{"formula": "Na₆SnSb", "sg": "P3m1", "xc": "r²SCAN", "formation energy [eV per atom]": -0.37}
{"formula": "AuSn3Sb6", "sg": "R-3m", "xc": "GGA-PBEsol", "formation energy [eV per atom]": -0.02}
{"formula": "CsHoZnTe3", "sg": "Cmcm", "xc": "r²SCAN", "formation energy [eV per atom]": -1.31}
{"formula": "LiTc₂Rh₃", "sg": "Amm2", "xc": "r²SCAN", "formation energy [eV per atom]": -0.08}
{"formula": "Na₂AuBi", "sg": "P6₃/mmc", "xc": "r2SCAN+rVV10", "formation energy [eV per atom]": -0.34}
{"formula": "PdPt₇", "sg": "Fm3̄m", "xc": "r²SCAN", "formation energy [eV per atom]": -0.01}
{"formula": "CaTe", "sg": "Pm-3m", "xc": "r2SCAN+rVV10", "formation energy [eV per atom]": -1.58, "experimental value": "CaTe (B1, Fm-3m): formation enthalpy -263.6 kJ/mol, or -1.366 eV/atom (298.15 K)"}
{"formula": "SrMgZn₄P₄", "sg": "P2/m", "xc": "r²SCAN", "formation energy [eV per atom]": -0.64}
{"formula": "BaZnGe", "sg": "P6₃/mmc", "xc": "r²SCAN", "formation energy [eV per atom]": -0.60}
{"formula": "1T-PtS₂", "xc": "r2SCAN+rVV10", "formation energy [eV per atom]": -0.44, "experimental value": "formation enthalpy -108.8 kJ/mol"}
{"formula": "Sr₃SnS₄", "sg": "Fmm2", "xc": "r²SCAN", "formation energy [eV per atom]": -1.96}
{"formula": "LiZnAuBr4", "sg": "Pc", "xc": "r2SCAN+rVV10", "formation energy [eV per atom]": -0.87}
{"formula": "Tb2RhSi3", "sg": "P6/mmm", "xc": "r²SCAN", "formation energy [eV per atom]": -1.01}
{"formula": "Mg₂RuH₆", "sg": "P3̄", "xc": "r²SCAN", "formation energy [eV per atom]": -0.29}
{"formula": "Sb₂SeS₂", "sg": "P3m1", "xc": "r²SCAN", "formation energy [eV per atom]": -0.24}
{"formula": "cristobalite-type BAsO₄", "sg": "I4̄", "xc": "HSE", "formation energy [eV per atom]": -1.76}